Within r²SCAN+rVV10, a (001)-oriented Cs<sub>2</sub>CdSnTe<sub>4</sub> surface (space group C2/c, No. 15) is found to have a VBM depth below vacuum of 4.39 eV.
Within r2SCAN, a (111)-oriented orthorhombic ZnAs surface is found to have a VBM depth below vacuum of 4.57 eV.
Within r²SCAN+rVV10, a (110)-oriented Ag<sub>3</sub>Sn<sub>3</sub>Ge<sub>2</sub>P<sub>6</sub> surface (space group I-43m, No. 217) is found to have a VBM depth below vacuum of 5.02 eV.
a (10-14)-oriented Sc<sub>3</sub>TaS<sub>7</sub> surface (space group R-3, No. 148) was studied in r2SCAN, where its VBM depth below vacuum equals 6.13 eV.